Calculated properties

According to DFT (PBEsol), AgGa2Pd2 (P-3m1) has a softest optical mode frequency at q = 0 (negative if unstable) of 82.49 cm-1.